Simulation summary

Q: What does r2SCAN molecular dynamics give for one impact of a neutral 25 eV Ar atom on Si(110), with one H on each top Si atom (incident along the normal, aimed at a point 0.1 Å from the highest Si atom, on a line that passes 0.91 Å from H 1.2 Å above the top and 0.10 Å from Si at the top, slab at 0 K, depths below the host's highest atom, negative above it) (remark: one trajectory, not a mean)?
A: The gain in potential energy (at 58.4 fs) is 11.26 eV, the gain in potential energy (at 92 fs) is 16.85 eV, the gain in potential energy (at 153.1 fs) is 17.55 eV, the gain in potential energy (at 189.8 fs) is 14.82 eV, the gain in potential energy (at 227.1 fs) is 15.19 eV and the gain in potential energy (at 292.1 fs) is 14.44 eV.

Task: estimate the r2SCAN molecular dynamics result for the recoil ejection of Si(OH) from the surface of rearranged form of amorphous SiO2 with OH (kick along the outward normal to the group Si(OH) as a whole, which has 3 Si-O bonds to the surface and whose Si lies 1.69 Å below the highest atom, 1.45 nm² cell at 0 K, one trajectory after a recoil of 25.65 eV) (remark: a learned potential made the glass).
Answer: gain in potential energy (at 55.2 fs) 16.11 eV, gain in potential energy (at 66.03 fs) 17.97 eV and gain in potential energy (at 80.16 fs) 18.97 eV